Computed values

Task: estimate the r2SCAN+rVV10 result for NaBaP (#189).
Answer: elastic constant (C11) 62.8 GPa, elastic constant (C12) 20.9 GPa, elastic constant (C13) 22.8 GPa, elastic constant (C33) 78.7 GPa and elastic constant (C44) 29.3 GPa